Calculated properties

With RPBE on rescaled r2SCAN geometries, we obtain for Pᵢ diffusion in Ru₂Al₃ in I4/mmm (remark: not checked against measurements) a migration energy Em within the (001) plane excluding ZPE of 1.26 eV and a ZPE-corrected (001) in-plane migration barrier (ZPE from r2SCAN) of 1.24 eV. Calculations on O migration by the interstitial mechanism in NbSi2 in P6222 with RPBE on rescaled r2SCAN geometries (remark: not checked against measurements; reaching this path from the most stable site may cost more) yield a migration energy Em within the (001) plane excluding ZPE of 0.40 eV and a ZPE-corrected (001) in-plane migration barrier (ZPE from r2SCAN) of 0.38 eV. Calculations on Pᵢ diffusion in NbAl₃ in I4/mmm with RPBE on rescaled r2SCAN geometries (remark: not checked against measurements) yield a migration energy Em within the (001) plane excluding ZPE of 0.59 eV and a ZPE-corrected (001) in-plane migration barrier (ZPE from r2SCAN) of 0.57 eV.